Computed values

triclinic As2SSe3Sr (P1); DFT-HSE06; mixing enthalpy with respect to P1 SrAs2S4 and P1 SrAs2Se4: -11.74 meV atom⁻¹